{"formula": "scheelite-structured LiYF4(101) with a Ti(0001) overlayer", "xc": "r2SCAN+rVV10", "spacing [Å]": 1.47}
{"formula": "P63/mmc BN(0001) on Pnma GeS(100)", "xc": "r2SCAN+rVV10", "work of separation [J/m²]": 0.353, "shortest distance across [Å]": 3.36, "interface dipole [eV]": -0.279}
{"formula": "GaSb/In0.6875Al0.3125As0.875Sb0.125 on In0.75Al0.25As(001)", "xc": "HSE06 + spin-orbit coupling", "electron barrier from the first layer into the second [eV]": -0.632, "hole barrier from the first layer into the second [eV]": 0.699, "theoretical first layer's gap [eV]": 0.687, "theoretical second layer's gap [eV]": 0.754}
{"formula": "Sc3MgO", "sg": "P63/mmc", "xc": "DFT (r2SCAN)", "work of adhesion to Mg(0001) by r2SCAN [J/m²]": 1.89, "wetting ratio with Mg(0001) by r2SCAN": 1.55}
{"formula": "YSi2(103) (I4_1/amd)/KSmS2(10-14) (R-3m) interface", "xc": "r2SCAN+rVV10 with HSE06 band edges", "remark": "this method failed a lab check: a barrier's change between two metals on one substrate; 4f levels left out", "electron barrier [eV]": 0.798, "hole barrier [eV]": 2.29}
{"formula": "CdSe/Cd0.125Mg0.875Se0.8125Te0.1875 heterojunction on a (001) Zn0.125Cd0.875Se substrate", "xc": "HSE06 + spin-orbit coupling", "electron barrier from the first layer into the second [eV]": 1.08, "hole barrier from the first layer into the second [eV]": 0.324, "theoretical first layer's gap [eV]": 1.37, "theoretical second layer's gap [eV]": 2.77}
{"formula": "In3ZrSn3O12", "sg": "R3", "xc": "DFT (r2SCAN)", "formation energy [eV/atom]": -2.01}
{"formula": "ErReB4", "sg": "Pbam", "case": "(010) surface", "xc": "DFT (r2SCAN)", "work function [eV]": 4.34}